{"compound": "TaNbO4", "space_group": "Cmmm", "method": "PBE", "remark": "without LO-TO splitting", "highest zone-center phonon frequency [cm-1]": 612}
{"compound": "SnZnSeTe", "space_group": "P3m1", "method": "PBEsol", "remark": "without LO-TO splitting", "highest zone-center phonon frequency [cm-1]": 225}